According to DFT (PBEsol), Y2Pt6Si (space group R-3m) has a V/N of 17.2 Å3/atom.

At the r2SCAN meta-GGA level, the (100) surface of tetragonal Ga2Al3Sb5 (space group I-4m2) (8.7 Å film) shows a surface energy of 0.61 J m⁻².